Computed values

[r2SCAN on HSE06 geometries] wurtzite AlN [P63mc], Sc on Al's site next to a vacancy of N, charge -2, spin 1/2, about C1 symmetry, nucleus: Al with 3 N at 1.95 to 1.98 Å, 2.77 Å from the atom with the most spin: quadrupole coupling eQVzz/h of ²⁷Al = -5.61 MHz, net spin on the atom (in its Voronoi cell) = 0.170 electrons